Computed values

Crystal; Case; Method; Remark; Result
a-SiO2 with 4.1 F/nm²; "etch step (*O)2SiF2 + F(g) → (*O)SiF3 + *O• (F• breaking the Si-O back bond, from the Si side; once the site has reacted with 1 HF), initial bond lengths at one Si site: Si–F 1.56 and 1.57 Å, Si–O 1.60 and 1.60 Å, cell area 1.45 nm²"; rev-vdW-DF2//r2SCAN+rVV10; "not checked against measurements; one patch of a glass that a learned potential made; one site of one small amorphous model; the surface is metastable, as it has a lower form"; "energy of adsorption before the reaction step (negative if bound) -0.58 eV; ΔE_rxn (separated reactants → product) -1.17 eV"
bare Si(100), with buckled dimers (p(2×2)); reaction Si(OEt)4 → Si(OEt)3* + OEt* (dissociative adsorption), 1.18 nm² cell; HSE06-D3(BJ)//r2SCAN+rVV10; not checked against measurements; "energy change on reactant adsorption (adsorbed minus separated) -1.82 eV; product energy relative to the isolated reactants -2.80 eV; ΔE_rxn relative to the separated reactants, best site found -2.94 eV"